Simulation summary

1. InAlMoO6 (P42nm): DFT-r2SCAN calculated smallest direct band-gap energy E_g,dir 1.53 eV
2. Ba2InAsS5 (Cmc21): DFT-HSE06 calculated smallest direct band-gap energy E_g,dir 2.57 eV, calculated E_g^SOC 1.96 eV